DFT results

| crystal | space group | theory | result |
|---|---|---|---|
| Ca3Cd2Al | P4/mmm | rev-vdW-DF2 | D(E) averaged from about 0.2 eV below to about 0.2 eV above EF 0.547 states/eV per atom |
| orthorhombic HgSnSe | Cmme, no. 67 | rVV10 | D(E) averaged from about 0.2 eV below to about 0.2 eV above EF 0.119 states/eV per atom; isotropic shear modulus μ (Hill approximation) 11.47 GPa; E_VRH 30.63 GPa; Poisson's ratio from the Hill-averaged bulk and shear moduli 0.336; longitudinal wave speed cL in a polycrystal 2.450 km s⁻¹; speed of sound (shear waves, polycrystal) 1.219 km s⁻¹ |